DFT results

r²SCAN run on NaHSO4 [P21/c] finished: electron mass (along b) = 0.53 m_e, electron mass (at 21° from [10−1]) = 0.56 m_e, electron mass (at 13° from [101]) = 0.58 m_e
r²SCAN run on Ca4Nb2O9 [P1] finished: electron mass (at 7° from a) = 0.89 m_e, electron mass (at 9° from [01−1]) = 2.5 m_e
r²SCAN+rVV10 run on LaPmBr₅ [No. 11] finished: electron mass (along b) = 1.1 m_e, electron mass (at 3° from [101]) = 3.3 m_e, electron mass (at 27° from [10−1]) = 28 m_e
r²SCAN run on Ba₃Cu₂Fe₂O₅Se₂ [No. 139] finished: electron mass (in the ab plane) = 13 m_e
r²SCAN+rVV10 run on LiAgGa2Te4 [I-4] finished: electron mass (in the ab plane) = 0.18 m_e, electron mass (along c) = 0.20 m_e
r²SCAN+U run on TiF3 [Cmmm] finished: electron mass (along a) = 1.4 m_e, electron mass (along b) = 2.4 m_e, electron mass (along c) = 24 m_e
r²SCAN+rVV10 run on Mg₃Cd₂O₄(OH)₂ [No. 164] finished: electron mass (in the ab plane) = 0.33 m_e, electron mass (along c) = 0.55 m_e
r²SCAN run on CeNp3O8 [Cmmm] finished: electron mass (along c) = 9.0 m_e, electron mass (along b) = 15 m_e, electron mass (along a) = 20 m_e
r²SCAN+U run on Na3V3O8 [C2/m] finished: electron mass (along b) = 14 m_e, electron mass (at 4° from the normal to the bc plane) = 33 m_e
r²SCAN run on Fr₂NbF₆ [No. 12] finished: electron mass (at 2° from the normal to the bc plane) = 30 m_e
r²SCAN+U+rVV10 run on Na₂NiBr₄ [No. 65] finished: electron mass (along c) = 1.7 m_e, electron mass (along a) = 9.1 m_e
r²SCAN run on TlAg2PdF8 [Cmmm] finished: electron mass (along a) = 0.46 m_e, electron mass (along c) = 6.5 m_e, electron mass (along b) = 11 m_e
r²SCAN run on LiNbO3 [C2/m] finished: electron mass (along b) = 3.3 m_e, electron mass (at 17° from a) = 4.0 m_e, electron mass (at 17° from the normal to the ab plane) = 8.5 m_e
r²SCAN+rVV10 run on CuPd3O8 [C2/m] finished: electron mass (at 8° from c) = 1.8 m_e, electron mass (along b) = 4.0 m_e, electron mass (at 8° from the normal to the bc plane) = 6.4 m_e
r²SCAN run on LaGaOSe₂ [No. 29] finished: electron mass (along c) = 0.99 m_e, electron mass (along a) = 1.1 m_e, electron mass (along b) = 11 m_e
r²SCAN+rVV10 run on Cs2LiPuI6 [C2/m] finished: electron mass (along b) = 11 m_e